{"formula": "TiSi3C4", "sg": "#156", "xc": "GGA-PBEsol", "calculated minimum direct band gap [eV]": 1.071}
{"formula": "SnTiSe2Te2", "sg": "P3m1", "xc": "DFT-LDA", "remark": "doubtful: it relaxed to a cell whose proportions differ from the given one's by over 8%", "formation energy per atom [eV per atom]": -0.43}
{"formula": "K2TiWO6", "sg": "#160", "xc": "GGA-PBE", "remark": "doubtful", "reciprocal of the direction-averaged inverse hole effective mass [m0]": 1.530}
{"formula": "NiAs-type CrTe", "xc": "GGA-PBE", "remark": "not the ground state", "density of states within about 0.2 eV of the Fermi energy [states/eV per atom]": 1.251, "mean carrier speed at the Fermi energy [10⁵ m/s]": 2.846, "max. atomic spin moment ms [Bohr magnetons]": 3.089, "measured": "ordered moment = 2.45 μB (NiAs type, for Cr)"}